Calculated properties

## outward diffusion of Cl at the Si-terminated TaSi2(10-12) surface, 1.0 Cl atoms/nm², from its most stable site up to 2.15 Å deep to that on the surface
r2SCAN+rVV10 on rescaled rev-vdW-DF2 geometries results
remark: not checked against measurements; a host atom moved far off its site; metastable, as a structure with a displaced host atom lies over 1 eV lower; the saddle leads to a state with a displaced host atom; not the effective barrier, as the route passes a lower minimum that would trap the atom
E_TS − E_IS without zero-point energy: 0.25 eV

## outward O diffusion at the mixed Mo/Si-terminated (110) surface of tetragonal MoSi2, subsurface (up to 2.15 Å deep) → surface, most stable site of each, for the weakest-bound O at 5.6 atoms/nm² (3/cell), others still adsorbed
rev-vdW-DF2 results
remark: not checked against measurements; metastable, as a structure with another adatom moved lies lower; a lower minimum on the inner side makes the barrier from there higher; the saddle leads to a state with another adatom moved; not the effective barrier, as the route passes a lower minimum that would trap the atom
E_TS − E_IS without zero-point energy: 0.36 eV

## inward diffusion of C at the C49-TiSi2(021) surface terminated by Si, axes a < c < b, 1.2 C atoms/nm², from its most stable site up to 2.37 Å deep to that 2.37 to 4.73 Å deep
RPBE on rescaled rev-vdW-DF2 geometries results
remark: not checked against measurements; the real surface would probably be partly covered by its own adatoms; a lower route may have been missed; not the effective barrier, as the route passes a lower minimum that would trap the atom
E_TS − E_IS without zero-point energy: 2.62 eV

## upward diffusion of subsurface carbon at the Ni/Si-terminated (111) facet of NiSi, b shortest, c longest axis, 1.3 C atoms/nm², from the most stable site 2.15–4.3 Å below the surface to the most stable one up to 2.15 Å below
RPBE on rescaled rev-vdW-DF2 geometries results
remark: not checked against measurements; not the effective barrier, as the route passes a lower minimum that would trap the atom
E_TS − E_IS without zero-point energy: 0.77 eV